Computed values

We ran r²SCAN on Al2O3 (space group Amm2) and found that its calculated E_g^dir is 4.72 eV. When Al2O3 (α, R-3c) is measured, the band gap is 8.8 eV (300 K).
We ran r2SCAN+U+rVV10 on Cs3YAl2V8Si14O46 (space group P1) and found that its calculated E_g^dir is 1.11 eV and its calculated band gap with SOC is 0.43 eV.
When Rb2Au2Sn (space group Fdd2) is calculated with HSE, the calculated E_g^dir is 0.87 eV and the calculated band gap with SOC is 0.59 eV.
We ran r²SCAN on Ca₃RuO₅ (space group #14) and found that its calculated E_g^dir is 0.34 eV.
We ran HSE on BaTcO3 (space group Pm-3m) and found that its calculated E_g^dir is 2.79 eV, its ρ is 7.25 g cm⁻³ and its formation energy ΔE_cp relative to the most competing phases is -60 meV per atom.
When BaPdO₂ (space group #63) is calculated with HSE, the calculated E_g^dir is 2.47 eV.
We ran r2SCAN+U on MnVO₃ (space group #62) and found that its calculated E_g^dir is 1.64 eV.
When Si₅C₂O₁₄ (space group #118) is calculated with PBE0, the calculated E_g^dir is 8.37 eV, the ρ is 2.04 g cm⁻³ and the formation energy ΔE_cp relative to the most competing phases is 33 meV per atom.
When RbK3(SeS)(CO3) (space group P3m1) is calculated with HSE, the calculated E_g^dir is 3.02 eV and the calculated band gap with SOC is 2.94 eV.
We ran r²SCAN on ScAl2N3 (space group Amm2) and found that its calculated E_g^dir is 0.92 eV.
We ran r2SCAN+U on YNiO(BO3) (space group Pnma) and found that its calculated E_g^dir is 3.66 eV.
When CaMn₂F₆ (space group #139) is calculated with r2SCAN+U, the calculated E_g^dir is 4.66 eV.